- Si (001) (2×1 phase, H-capped elsewhere), band of the rock of SiH2 bonded to C and Cl (mixed with the antisymmetric Si-C stretch of C bonded to four Si; skeletal bend at Si bonded to C, Cl and two Si; one mode per cell) at the reacting site after the step SiH2Cl2(g) → SiH2Cl* + Cl* (at the two atoms of one dimer (bare Si and bare C)), 2.4 nm² per periodic cell: PBEsol (remark: not checked against measurements; the product may have lower forms; rough, from few k-points) infrared intensity (per cell, summed over both in-plane directions) 710 km/mol